Calculated properties

Calculations on monoclinic Ba2 In1 Te4 (space group No. 11) with DFT-r2SCAN yield a density of states within about 0.4 eV of the Fermi level of 0.075 states/eV per atom.